Calculated properties

At the r²SCAN+rVV10 level, CuBS2(103) covered by hexagonal BN(0001) shows an ideal work of separation of 0.334 J m⁻², a minimum interfacial distance of 2.39 Å and a potential step due to the interface dipole of -0.974 eV. According to r²SCAN+rVV10, CdTe(100) covered by CaSe(100) has an ideal work of separation of 0.393 J m⁻², a minimum interfacial distance of 2.74 Å and a potential step due to the interface dipole of -0.950 eV.